Compound & Symmetry & Case & Theory & Remark & ⁹¹Zr isotropic hyperfine coupling constant [MHz] \\
\hline
monoclinic ZrO2 & P21/c & Nb on Zr's site, charge 0, spin 1/2, about C1 symmetry, nucleus: Zr with 7 O at 2.05 to 2.28 Å, 3.43 Å from the atom with the most spin & DFT-HSE06 & hardly checked against measurements for such a metal; the isotropic part is numerically unsure by about 3 MHz; the isotropic part lacks core polarization & -13.0 \\
HfZrO₄ & Pc & nearest-neighbor Al_Hf–Al_Hf pair, polar orthorhombic phase, Hf and Zr in alternate (001) planes, charge -1, spin 1/2, about C1 symmetry, nucleus: Zr with 7 O at 2.05 to 2.35 Å, 3.52 Å from the atom with the most spin & DFT-HSE06 & this charge is never the stable one; the isotropic part is numerically unsure by about 3 MHz; the isotropic part lacks core polarization & 2.95 \\